First-principles data

Al3SbPAs [P3m1]; PET-OMAD-S+D3(BJ) (machine-learned potential); elastic modulus C44: 29.90 GPa; polycrystalline Poisson's ratio ν (Hill average): 0.298; hardness (Vickers, empirical estimate): 4.866 GPa; longitudinal sound velocity vl (polycrystalline): 5.523 km/s; isotropic aggregate VS: 2.960 km/s; Debye temperature from elastic constants: 345.0 K
ordered Mg0.5Hg0.5F2 [Cmmm, no. 65], biaxially strained by -0.8% in the (100) plane; GGA-PBE; static dielectric constant: 9